compound, space group, case, method, remark, result
PtAgCu₂, "Pmm2, no. 25", -, EAM (force field), -, wavenumber of the lowest-lying optical phonon at the Brillouin zone centre (negative if imaginary) 52.71 cm-1
wurtzite ZnS, P63mc, "+3% biaxial strain in the (11-20) plane, other dimensions held", Stillinger-Weber (force field), -, wavenumber of the lowest-lying optical phonon at the Brillouin zone centre (negative if imaginary) 94.82 cm-1
ordered Mg₀.₅Hg₀.₅GeAs₂, "I4̄, no. 82", -, GAM, -, wavenumber of the lowest-lying optical phonon at the Brillouin zone centre (negative if imaginary) 43.69 cm-1
HfMn₂Sb₂, "I4/mmm, no. 139", -, SevenNet-0 (machine-learned potential), -, wavenumber of the lowest-lying optical phonon at the Brillouin zone centre (negative if imaginary) 33.24 cm-1
La₂Ir₄GaSi₃, "P4̄m2, no. 115", -, SevenNet-0 (machine-learned potential), -, wavenumber of the lowest-lying optical phonon at the Brillouin zone centre (negative if imaginary) 47.97 cm-1
GeSi₈C₃, "P3m1, no. 156", -, PET-OMAD-S (machine-learned potential), -, wavenumber of the lowest-lying optical phonon at the Brillouin zone centre (negative if imaginary) 63.42 cm-1
Co3Cu3Sn2, Pmmm, -, GGA-PBEsol, -, wavenumber of the lowest-lying optical phonon at the Brillouin zone centre (negative if imaginary) 77.19 cm-1
NbCu6Al5, Cmmm, -, GGA-PBEsol, doubtful: it relaxed to a cell whose proportions differ from the given one's by over 8%, wavenumber of the lowest-lying optical phonon at the Brillouin zone centre (negative if imaginary) 40.33 cm-1
Ti2PtSe6, C2/m, -, rVV10, -, wavenumber of the lowest-lying optical phonon at the Brillouin zone centre (negative if imaginary) -115.5 cm-1
C13H16Ru, P-1, at 2 GPa, HSE06+D3(BJ), -, wavenumber of the lowest-lying optical phonon at the Brillouin zone centre (negative if imaginary) 48.92 cm-1
Pd₃O₈, "R3̄, no. 148", -, MACE-MPA-0 (machine-learned potential), -, wavenumber of the lowest-lying optical phonon at the Brillouin zone centre (negative if imaginary) 112.6 cm-1
Zn2SnSiP4, I-4, -, GGA-PBEsol, -, wavenumber of the lowest-lying optical phonon at the Brillouin zone centre (negative if imaginary) 89.48 cm-1
Zr4AuHgC2, P-6m2, -, PET-OMAD-S (machine-learned potential), -, wavenumber of the lowest-lying optical phonon at the Brillouin zone centre (negative if imaginary) 46.07 cm-1
Fe₅NiSi₂, "P4̄m2, no. 115", -, SevenNet-l3i5 (machine-learned potential), -, wavenumber of the lowest-lying optical phonon at the Brillouin zone centre (negative if imaginary) 69.06 cm-1
ordered PbMg₀.₅Zn₀.₅Te₂, "Pm, no. 6", -, GGA-PBEsol, -, wavenumber of the lowest-lying optical phonon at the Brillouin zone centre (negative if imaginary) 11.78 cm-1; ε_∞ (isotropic average) 9.199; isotropically averaged refractive index n(λ → ∞) 3.033
C₃₈H₂₂, "P2₁/c, no. 14", at 2 GPa, r2SCAN+D3(BJ), -, wavenumber of the lowest-lying optical phonon at the Brillouin zone centre (negative if imaginary) 40.27 cm-1
KNa₂P, "R3m, no. 160", -, GGA-PBEsol, -, wavenumber of the lowest-lying optical phonon at the Brillouin zone centre (negative if imaginary) 77.06 cm-1
Ca₄WSnO₈, "P4/mmm, no. 123", -, MACE-MPA-0 (machine-learned potential), -, wavenumber of the lowest-lying optical phonon at the Brillouin zone centre (negative if imaginary) -87.25 cm-1
CoNi₃Se₄, "P4̄3m, no. 215", -, r²SCAN, -, wavenumber of the lowest-lying optical phonon at the Brillouin zone centre (negative if imaginary) 87.40 cm-1
Fe3Pt2Ni5, P4/mmm, -, SevenNet-l3i5 (machine-learned potential), -, wavenumber of the lowest-lying optical phonon at the Brillouin zone centre (negative if imaginary) 47.44 cm-1
ZrPt₆Al, "P4/mmm, no. 123", -, GGA-PBEsol, -, wavenumber of the lowest-lying optical phonon at the Brillouin zone centre (negative if imaginary) 85.38 cm-1
Zr₄Si₂CN, "P3̄m1, no. 164", -, GGA-PBEsol, -, wavenumber of the lowest-lying optical phonon at the Brillouin zone centre (negative if imaginary) 86.90 cm-1
ordered Hg₀.₅Cd₀.₅S₀.₅Te₀.₅, "R3m, no. 160", "+2% biaxial strain parallel to (0001), zero out-of-plane strain", PET-OMat-S (machine-learned potential), -, wavenumber of the lowest-lying optical phonon at the Brillouin zone centre (negative if imaginary) 19.92 cm-1
carbon tetrafluoride, "C2/c, no. 15", -, rVV10, -, wavenumber of the lowest-lying optical phonon at the Brillouin zone centre (negative if imaginary) 37.39 cm-1